| Crystal | System | Functional | Remark | Rigid-host harmonic frequency ω of guest mode 7 (in descending order of frequency) [1/cm] | Rigid-host harmonic frequency ω of guest mode 8 (in descending order of frequency) [1/cm] | Rigid-host harmonic frequency ω of guest mode 9 (in descending order of frequency) [1/cm] |
|---|---|---|---|---|---|---|
| densified amorphous SiO2 | one H2O molecule, at one cell's lowest site, centred 2.65 Å from the nearest atom of the undisturbed glass, closest contact H to O 1.98 Å, at rest | r2SCAN+rVV10 | the glass is a bond-switching model | 220 | 170 | 150 |